Calculated properties

## monoclinic ThZrF8 in P21/c
r2SCAN results
average electron effective mass: 9.40 m_0